Simulation summary

compound & symmetry & system & functional & energy in LDA above the lower structure in its try's report [meV per atom] \\
\hline
rocksalt hafnium nitride & Fm-3m & compare: structure & LDA against the same structure relaxed again & 16 \\